{"compound": "N₂H₄ at bare θ-TaN(0001) with Ta termination", "system": "associative (non-dissociative) adsorption at 1.12 nm⁻²", "method": "vdW-DF2", "remark": "the surface is metastable, as it has a lower form; at best metastable, as a reacted form is lower in r2SCAN+rVV10", "shortest bond length between an N atom of the adsorbate and an Ta atom of the surface [angstrom]": 2.38}